Calculated properties

crystal & space group & case & theory & computed band gap E$_{g}$ [eV] & experiment \\
\hline
Mn2O3 & R-3c & spins ferromagnetic & revPBE+U & 0.00 & Mn2O3 (ζ, perovskite, P-1): band gap = 0.45 eV (direct) \\